Computed values

According to LDA, GaAlN$_2$ (P$\bar{4}$m2, no. 115) has a volume per atom of 10.7 Å³/atom.
According to r2SCAN+D3(BJ), SnTa$_2$S$_4$Se$_2$ (C2/m, no. 12) has a volume per atom of 21.7 Å³/atom.
At the HSE level, Mg$_2$YIr$_2$ (I4/mmm, no. 139) shows a volume per atom of 19.4 Å³/atom.
According to r²SCAN, Cu2Al (Cmc21) has a volume per atom of 12.8 Å³/atom.
At the GGA-PBEsol level, V2MoZn (P4/nmm) shows a volume per atom of 13.9 Å³/atom.
According to Stillinger-Weber (force field), CdHg4Se3Te2 (Imm2) (+0.8% biaxial strain in the (001) plane) has a volume per atom of 30.5 Å³/atom.
According to PET-OMAD-S (machine-learned potential), GaAlAsSb (Pmm2, no. 25) (-1.5% biaxial strain parallel to (001)) has a volume per atom of 25.3 Å³/atom.
At the LDA level, GaAl$_3$As$_2$P$_2$ (P3m1, no. 156) shows a volume per atom of 21.2 Å³/atom.
According to HSE, RbBr$_2$ (C2/m, no. 12) has a volume per atom of 42.9 Å³/atom.
According to GGA-PBEsol, ScPd$_4$ZnGa$_2$ (P4/mmm, no. 123) has a volume per atom of 14.8 Å³/atom.
At the SevenNet-0 (machine-learned potential) level, Be2ZnCd3Te6 (P1) shows a volume per atom of 30.0 Å³/atom.
According to BEEF-vdW, SnBeSe2 (P63mc) has a volume per atom of 24.8 Å³/atom.
At the BLYP level, ZrTiSi (P$\bar{6}$2m, no. 189) shows a volume per atom of 18.3 Å³/atom.
At the EAM (force field) level, ZrAu2Al (Immm) shows a volume per atom of 19.4 Å³/atom.
According to GGA-PBEsol, Zn$_2$Cd$_2$SeS$_3$ (P1, no. 1) has a volume per atom of 21.8 Å³/atom.
At the Stillinger-Weber (force field) level, CdHg$_3$S$_3$Se (R3m, no. 160) shows a volume per atom of 25.8 Å³/atom.